Calculated properties

At the r2SCAN+rVV10 level, La3YAs4 (Cmmm) shows a density of electronic states at ε_F of 0.040 per eV per atom.